We ran DFT (r2SCAN) on ZnCu₂LaCaSrSi₃(0001) [P6₃mc] and found that its surface energy is 1.11 J/m².
We ran DFT-LDA on AuAl [Pnma] and found that its density is 11.18 g/cm³, its energy above competing phases is -18 meV/atom and its states at Fermi level is 0.23 per eV per atom. As measured, AuAl (distorted MnP (B31) type, P21/m) has a density of 11 g/cm³ (X-ray density, Guinier X-ray diffraction).
When InAg₃F₆(210) [P4₂/mcm] is calculated with r²SCAN+rVV10 (remark: a learned potential puts a cut that couldn't be used 0.10 J/m² lower; the crystal distorts in a learned potential), the semilocal electron affinity is 5.63 eV and the semilocal ionisation energy is 6.47 eV.
When CaLi₈(110) [I4/mmm] is calculated with DFT (r2SCAN), the work function is 3.01 eV.
We ran DFT (r2SCAN) on OsSc₂Si₂ [C2/m] and found that its volume is 17.2 Å³ per atom.
When Ga₃₂As₈P₂₃N(103) [I-42m] is calculated with DFT (r2SCAN) (remark: may be polar), the surface energy is 1.10 J/m².
We ran DFT (r2SCAN) on NiCo₂Si₆ [Immm] (slab: large) and found that its adsorption energy of H by r2SCAN is -0.44 eV.
We ran r²SCAN+rVV10 on SnS₂ [Fd-3m] and found that its shear modulus is 31 GPa and its Young's modulus is 77 GPa.
We ran DFT (r2SCAN) on Ho₅Si₂B₈ [P4/mbm] and found that its formation energy is -0.77 eV per atom.
When Cs3Na2Ti8O18 [Pm] is calculated with DFT (r2SCAN), the volume is 15.4 Å³ per atom.
We ran DFT (r2SCAN) on Ni₉Nb₂Ta(112) [I4/mmm] (no spin) and found that its surface energy is 2.78 J/m².
We ran DFT (r2SCAN) on Sc17Mo3TcO36 [P1] (remark: the magnetic order is undecided) and found that its largest atomic moment is 1.64 μB, its magnetisation is 0.04 T and its lead of parallel spins over the best other order is 0.0 meV per magnetic atom.
We ran the study of adsorption in HSE06 (starting from r²SCAN's structures) on Sc₂ZnSe₄(101) [Pnma] (slab: large) and found that its adsorption energy of CO by HSE06 is -0.45 eV.
When BeGeP₂ [I-42d] is calculated with r²SCAN+rVV10, the density is 3.44 g/cm³, the energy above competing phases is -41 meV/atom and the cohesive energy is 4.10 eV/atom.
When interstitial H in MgBeSi2C3 [P63/mmc] is calculated with r²SCAN, against HSE06's band edges, the defect's donor level, below the conduction-band bottom is 0.52 eV, the defect's acceptor level, above the valence-band top is 1.86 eV, the defect's deepest level, from the nearer band edge is 0.52 eV and the formation energy of interstitial H⁺ at the valence-band top is 0.56 eV.
We ran DFT (r2SCAN) on RuNdGeF [P4/nmm] and found that its shear modulus is 53 GPa and its Young's modulus is 138 GPa.